We ran DFT (r2SCAN) on Rb₂LiFe₂S₄ [C2/m] and found that its mass density is 3.27 g/cm³, its energy above the convex hull of competing phases is 3 meV atom⁻¹ and its E_coh per atom is 3.80 eV per atom. We ran DFT (r2SCAN) on KLaTc₂O₆ [Fm-3m] and found that its formation energy is -2.3 eV per atom. We ran r2SCAN+rVV10 on scheelite-type KRuO₄ and found that its net magnetic moment μ is 0.0 Bohr magnetons per atom. We ran DFT (r2SCAN) on UTi₆P [Pm-3] and found that its formation energy is -0.2 eV per atom. When Fe2OCl4 [C2/m] is calculated with r2SCAN+U, the largest local moment is 3.57 μ_B, the saturation magnetic polarisation Js is 0.00 T and the energy of the lowest non-ferromagnetic order relative to the ferromagnetic state is -202.3 meV per magnetic atom. We ran PBEsol+DMFT at 600 K on NaCo₂CrS₄ [R-3m] (double counting: following, kelvin: 600) and found that its magnetic-ion character at the poorer band edge in DMFT, set to 0 if gapless or if a wide band determines the gap is 5 %. When Li3Lu2Cl9 [P1] is calculated with r2SCAN+rVV10, the mean atomic volume is 22 Å³ per atom. We ran r2SCAN+rVV10 on TlLu₂AsSe₂ [R-3m] and found that its mean atomic volume is 26 Å³ per atom. When TlOBr [P4/nmm] is calculated with r2SCAN+rVV10, the mass density is 8.18 g/cm³, the E_coh per atom is 2.79 eV per atom and the total density of states (TDOS) at EF is 0.013 per eV per atom. When Pd₂P₂O₇ [C2/m] is calculated with DFT-PBEsol, the mean atomic volume is 15 Å³ per atom. We ran HSEsol on Li₄PbSnS₄ [P3m1] and found that its net magnetic moment μ is 0.0 Bohr magnetons per atom. When LiPO₂F₂ [P-42₁m] is calculated with rev-vdW-DF2, the formation energy is -2.6 eV per atom.